Simulation summary

Mg4PdPtH8 [#65] was studied in DFT-HSE06 (remark: doubtful: it includes the strain energy of another functional's geometry), where its energy of mixing ΔE_mix (reference states: Mg2PdH4 and Mg2PtH4, both in space group I4/mmm) equals 0.224 meV/atom.